According to DFT-r2SCAN, vanadium (V, which isn't a vacancy) on Si's site next to interstitial H in 4H-SiC [P63mc] (on the quasi-cubic site of Si, net spin 1 μB at charge +1 and 2 μB at charge 0) (remark: such values missed their lab check) has an emission linewidth at 0 K for electron capture by the +1 charge state of 0.33 eV and a 0 K emission peak width (FWHM) for capture of a VBM hole by the 0 charge state of 0.32 eV.
According to HISS, the B–vacancy complex (B_{Si}–V_{N}) in beta-silicon nitride [P63/m, No. 176] (N site, CN = 3 (Si), d_avg = 1.73 Å, M = 0 μB (q = 0), 1 μB (q = -1)) (remark: one charge is never the lowest (negative U); such values missed their lab check) has a 0 K emission peak width (FWHM) for capture of a VBM hole by the -1 charge state of 0.57 eV.
At the DFT-r2SCAN level, the Au–Ga complex (Au_{Si}–Ga_{Si}) in diamond cubic silicon [Fd-3m, No. 227] (overall spin moment 1 μB when the defect charge is +1, 2 μB when it is 0) (remark: the spin is unsure; such values missed their lab check) shows an emission linewidth at 0 K for electron capture by the +1 charge state of 0.07 eV and a 0 K emission peak width (FWHM) for capture of a VBM hole by the 0 charge state of 0.04 eV.
At the HISS level, N replacing O (N_{O}) in alpha-alumina [R-3c, No. 167] (overall spin moment 1 μB when the defect charge is +2, 0 μB when it is +1) (remark: the spin is unsure; such values missed their lab check) shows an emission linewidth at 0 K for electron capture by the +2 charge state of 0.89 eV.
According to DFT-r2SCAN, Sb on N's site in wurtzite AlN [P63mc] (net spin 0 μB at charge +6 and 1 μB at charge +5) (remark: one charge is never the lowest (negative U); an unsure charge correction; such values missed their lab check) has an emission linewidth at 0 K for electron capture by the +6 charge state of 0.52 eV.
According to DFT-r2SCAN, C replacing O (C_{O}) in ferroelectric orthorhombic hafnium oxide (O site, CN = 4 (Hf), d_avg = 2.18 Å, M = 1 μB (q = +5), 0 μB (q = +4)) (remark: it has rearranged away from the named sites; one charge is never the lowest (negative U); an unsure charge correction; a lower structure may be missing; such values missed their lab check) has an emission linewidth at 0 K for electron capture by the +5 charge state of 0.62 eV.
At the HISS level, the Mg–vacancy complex (Mg_{Ga}–V_{Ga}) in wurtzite gallium nitride (total magnetization (μB): 2 for q = 0, 3 for q = -1, metastable minimum for q = 0) (remark: may be a broken-symmetry spin state; the spin is unsure; such values missed their lab check) shows a 0 K emission peak width (FWHM) for capture of a VBM hole by the -1 charge state of 0.43 eV.